Calculated properties

formula  space group  system  experimental value  theory  remark  result
WSe2 (tungsten diselenide)  P-3m1  at 8 GPa  -  r2SCAN+rVV10  -  electronic DOS in a window of about ±0.2 eV centered on the Fermi energy 0.379 states/eV per atom; average electron speed at the Fermi level 4.732 10⁵ m/s; enthalpy relative to the P-6m2 phase 179.6 meV atom⁻¹
YCoZn4  F-43m  -  -  PBEsol+DMFT  -  highest long-lived on-site d-electron moment in the paramagnetic (PM) phase 0.082 Bohr magnetons; highest instantaneous on-site magnetic moment of the d electrons 1.423 Bohr magnetons
GeTa2C2Sn  I-4m2  -  -  OFR2  -  calculated band gap 0.00 eV
HfZrI4Cl2  C2  +1% biaxial strain in the (001) plane  -  r2SCAN+D3(BJ)  -  cell length a 7.357 Å; lattice parameter b 12.52 Å; length of lattice vector c 6.277 Å; D_calc 4.872 g/cm3; ⟨d_NN⟩ 2.706 Å; shortest bond length from Hf to its first coordination sphere 2.511 Å
MgLi2SiS4  I-42m  -  -  HSEsol  -  calculated smallest direct gap 4.439 eV; median optical transition energy E_med 8.427 eV
Ca6SO2Br6  P-31m  -  -  r2SCAN+D3(BJ)  -  elastic stiffness constant C13 10.37 GPa; elastic stiffness constant C33 34.08 GPa; elastic stiffness constant C44 7.14 GPa; ν_VRH 0.290
InScPt2Ga2  P-3m1  at 5 GPa  -  DFT (r2SCAN)  -  V/N 16.7 Å^3/atom
La5AuS8  I-4  -  -  hybrid DFT (HSE06)  -  calculated band gap 1.64 eV
ZnAuSb  P63mc  +3% biaxial strain in the (0001) plane  -  hybrid DFT (HSE06)  -  electronic DOS in a window of about ±0.2 eV centered on the Fermi energy 0.244 states/eV per atom
Ag2BrI  P4/mmm  on the lattice of Na2BrI  -  WC+SOC  -  calculated smallest direct gap 1.622 eV
Al2PAs  Pmn21  -1.2% uniaxial strain along [010]  -  GFN1-xTB (tight binding)  -  V/N 21.3 Å^3/atom
MgIrNiIn  F-43m  -  -  DFT-PBEsol  -  calculated band gap 0.00 eV
BaCr2O5  Pmmn  +4.5% uniaxial strain along [001]  -  PBEsol+U  -  magnetic moment per atom 0.00 μB per atom
SrOs2O6  P63/mcm  -  -  MACE-MPA-0 (machine-learned potential)  without LO-TO splitting  highest-frequency Γ mode without LO–TO splitting 565 cm^-1
CaBeAsH  P3m1  on the lattice of CaBePH  -  TASK  -  harmonic average of the effective mass of holes over crystal directions 0.562 m_e
C  C2/m  +1% uniaxial strain along [100], other dimensions held  unstrained C (diamond, Fd-3m): hole mass 0.75 m_e (300 K, density-of-states)  SCC-DFTB (tight binding)  -  harmonic average of the effective mass of holes over crystal directions 0.720 m_e